Calculated properties

At the HSE06 level, SrTa2N4 in No. 63 shows a calculated direct gap Eg^dir of 1.40 eV and a calculated band gap including spin-orbit coupling of 1.14 eV.